Task: estimate the PET-OMAD-S (machine-learned potential) result for Ta2AsP (Pmm2).
Answer: energy relative to the P-6m2 order with 25% unlike pairs 7.135 meV/atom

Task: estimate the GGA-PBE result for orthorhombic HfWN$_2$ (Ama2, no. 40).
Answer: energy relative to the P-6m2 order with 25% unlike pairs -76.15 meV/atom

Q: What does GGA-PBE give for orthorhombic ordered Ta$_{0.5}$Nb$_{0.5}$N (Ama2, no. 40)?
A: The energy relative to the P-6m2 order with 25% unlike pairs is -0.067 meV/atom.